[r2SCAN meta-GGA] SnPd2Ba2 (space group #15), 119Sn nuclear gamma resonance (NGR) spectrum: Sn Mössbauer isomer shift with respect to CaSnO3 or SnO2 = 1.86 mm/s, Mössbauer quadrupole splitting of tin = -0.38 mm/s, zz component of the Sn electric-field-gradient tensor in its principal axis system = 4.23 ×10²¹ V/m², EFG asymmetry (Sn) = 0.67
[r2SCAN+rVV10] Bi2Ba4S (space group #139): average net Bader charge per Ba atom = 1.32 e, average net Bader charge per Bi atom = -1.91 e, average net Bader charge per S atom = -1.47 e
[r2SCAN+U] NiAsO2 (space group #1): elastic stiffness constant C11 = 141 GPa, elastic stiffness constant C12 = 53.7 GPa, elastic stiffness constant C13 = 63.1 GPa, elastic stiffness constant C22 = 121 GPa, elastic stiffness constant C23 = 68.5 GPa, elastic stiffness constant C33 = 159 GPa
[r2SCAN+rVV10] C8H12O5 (space group #2): effective hole mass 2° away from the [110] direction = 4.2 mₑ, effective hole mass 5° away from the [1−10] direction = 40 mₑ
[r2SCAN+rVV10] LaLiSb2 (space group #129): wavelength of the reflectance dip = 700 nm, reflectance R(λ_dip) = 34 %
[HSE06 hybrid DFT] KNaCd2Br6 (space group R3): calculated min. direct gap = 3.07 eV, calculated band gap with SOC = 2.99 eV
[r2SCAN meta-GGA] SnPd5Ca2 (space group #107): reflectance (λ = 450 nm) = 49 %, reflectance (λ = 550 nm) = 51 %, reflectance (λ = 633 nm) = 59 %, reflectance (λ = 650 nm) = 60 %
[r2SCAN+rVV10] GaCu3Te4 (space group #160): calculated bandgap energy = 0.00 eV
[r2SCAN+U] CaFeO3 (space group R-3c): d ln μ/d ln V of the magnetic moment μ = 0.23, bulk modulus (K) = 172 GPa
[r2SCAN meta-GGA] AuRbH2 (space group #140): ab-plane hole mass = 1.2 mₑ, c-axis hole mass mh,c = 0.40 mₑ
[r2SCAN+rVV10] CaHCl2 (space group #12): electron effective mass at 13° from the c axis = 0.84 mₑ, electron effective mass along b = 1.3 mₑ, electron effective mass m* along a direction tilted 13° from the reciprocal axis a* = 3.1 mₑ
[r2SCAN meta-GGA] ReLiNaF6 (space group #163): rhenium site moment = 1.49 Bohr magnetons, fluorine site moment = 0.07 Bohr magnetons
[r2SCAN meta-GGA] ZnIr2MgSc4 (space group #166): avg. Im ε_inter for λ from 800 to 2500 nm = 26
[r2SCAN+U] UPbTl2Br8 (space group #2): fully spin-polarised energy range at the top of the valence band = 0.05 eV, conduction band edge splitting ΔEc between spin channels = 0.96 eV
[r2SCAN+rVV10] TcRb2I5Br (space group #107): ab-plane hole mass = 0.74 mₑ, c-axis hole mass mh,c = 2.6 mₑ
[r2SCAN meta-GGA] AuSb2O6 (space group #136): density of states at the Fermi level = 0.16 per eV per atom
[r2SCAN meta-GGA] V3Y2Ge4 (space group #14): magnetic moment = 0.00 μB per atom
[r2SCAN+U] PuUBa2O6 (space group #87): magnetic moment = 0.60 μB per atom
[HSE06 hybrid DFT] Co2Pt9Zn (space group P4/mmm): calculated bandgap energy = 0.00 eV
[r2SCAN meta-GGA] Zn6RhNi (space group #69): Ni 3d orbital occupancy per atom = 9.1, centroid of the occupied Ni 3d PDOS (EF = 0) = -1.66 eV, Rh 4d orbital occupancy per atom = 8.9, centroid of the occupied Rh 4d PDOS (EF = 0) = -2.45 eV, Zn 3d orbital occupancy per atom = 10, centroid of the occupied Zn 3d PDOS (EF = 0) = -7.76 eV
[r2SCAN meta-GGA] Al2La3Ba (space group #26): ε2^inter(0.5 eV) = 54, ε2^inter(0.75 eV) = 49, ε2^inter(1 eV) = 43, ε2^inter(1.25 eV) = 36, ε2^inter(1.5 eV) = 29, ε2^inter(2 eV) = 23
[r2SCAN meta-GGA] Pd7As2Te (space group #139): Pd 4d orbital occupancy per atom = 9.2, centroid of the occupied Pd 4d PDOS (EF = 0) = -3.15 eV, As 4s orbital occupancy per atom = 1.6, centroid of the occupied As 4s PDOS (EF = 0) = -12.42 eV, As 4p orbital occupancy per atom = 3.5, centroid of the occupied As 4p PDOS (EF = 0) = -5.08 eV
[r2SCAN meta-GGA] SnPdSe2 (space group #31): unscreened Drude ħω_p = 2.36 eV, minimum Drude plasma frequency over polarization directions = 1.30 eV, lowest plasmon excitation energy = 18.14 eV, absorptance averaged over the solar spectrum in the opaque limit = 49 %, visible light transmission (VLT) through a 10 nm film = 23 %, spectral extent of optical hyperbolicity = 0.13 eV
[r2SCAN meta-GGA] K2InPuO6 (space group Fm-3m): E_f = -2.19 eV atom⁻¹
[r2SCAN meta-GGA] SnGaCo (space group #216): calculated band gap with SOC = 0.00 eV
[r2SCAN+rVV10] Cd2K3Cl7 (space group #139): zz component of the Cd electric-field-gradient tensor in its principal axis system = -2.95 ×10²¹ V/m², EFG asymmetry (Cd) = 0.00
[r2SCAN+rVV10] C15H8F2O (space group #31): energy above the convex hull = 326 meV per atom, cohesive energy = 5.46 eV atom⁻¹, crystallographic density Dx = 1.47 g/cc
[r2SCAN+rVV10] C12H10CdN2O8 (space group #13): electron effective mass = 3.30 mₑ
[r2SCAN meta-GGA] Sn2Cu3Sr (space group #12): zz component of the Sr electric-field-gradient tensor in its principal axis system = -2.75 ×10²¹ V/m², EFG asymmetry (Sr) = 0.13, magnitude of e²qQ/h at the Sr site = 20.3 MHz, highest Sr NQR frequency = 3.38 MHz
[HSE06 hybrid DFT] Ag2PO4 (space group #139): maximum absolute site-projected moment within Ag spheres = 0.24 Bohr magnetons, maximum absolute site-projected moment within O spheres = 0.12 Bohr magnetons
[r2SCAN+U+rVV10] Ba2CuCl6 (space group P21/c): magnetic moment = 0.11 μB per atom
[r2SCAN+U] Mn2MoO6 (space group P42/mnm): magnetic moment = 0.89 μB per atom